Calculated properties

Within rev-vdW-DF2, trigonal TiNb₂S₂Se₄ [P3m1] is found to have an E_form of -1.01 eV/atom. Within PET-OMat-S (machine-learned potential), monoclinic CsTlIn₂ICl₃ [Pm] (remark: doubtful: it relaxed to a cell whose proportions differ from the given one's by over 8%; without LO-TO splitting) is found to have a highest phonon wavenumber at q = 0 (without LO–TO splitting) of 138 cm-1.